Calculated properties

| Compound | Space group | Case | Functional | Result |
|---|---|---|---|---|
| PdO2F5 | P1 | at 1 GPa | LDA | near-Fermi-level density of states (DOS, window half-width ≈ 0.2 eV) 0.617 states/eV per atom |
| Fe3Co2 | P-3m1 | -4.5% biaxial strain in the (0001) plane | PBEsol+SOC | near-Fermi-level density of states (DOS, window half-width ≈ 0.2 eV) 0.717 states/eV per atom; maximum local spin moment 2.686 μB; largest orbital moment magnitude on any atom 0.058 μB |
| monoclinic Mg2Ge2Se3Te3 | Cm, no. 8 | (001) plane strained biaxially by -1% | r2SCAN+rVV10 | near-Fermi-level density of states (DOS, window half-width ≈ 0.2 eV) 0.116 states/eV per atom; strain energy E_s 1.010 meV per atom; avg. in-plane stress (+ = tension) -0.620 GPa |
| KNp2Te6 | Immm | +2% biaxial strain in the (001) plane | PBEsol | near-Fermi-level density of states (DOS, window half-width ≈ 0.2 eV) 1.761 states/eV per atom; spin polarisation near the Fermi level 90.64 %; strain energy E_s 6.512 meV per atom; avg. in-plane stress (+ = tension) 1.608 GPa |